the reaction CH₃OH* + O* → CH₃O* + OH* on the Ru(10-15) surface was studied in optB88-vdW//rev-vdW-DF2 (remark: not checked against measurements), where its reaction energy with each species adsorbed separately equals -0.46 eV.

the dissociation of adsorbed SiHCl₂ into adsorbed SiHCl and Cl on Mo(110) was studied in optB88-vdW//rev-vdW-DF2 (remark: not checked against measurements), where its reaction energy with each species adsorbed separately equals -1.04 eV.